[DFT-LDA] Y2SiTe (P4/mmm): volume = 25.5 A^3/atom
[r2SCAN meta-GGA] cubic Au1 Ba1 Ca1 P1 (F-43m): volume = 26.9 A^3/atom
[r2SCAN+D3(BJ)+SOC] LuZrN2 (R-3m): volume = 12.4 A^3/atom
[HSE06 hybrid DFT] KBaAgVSe4 (I-4): volume = 29.6 A^3/atom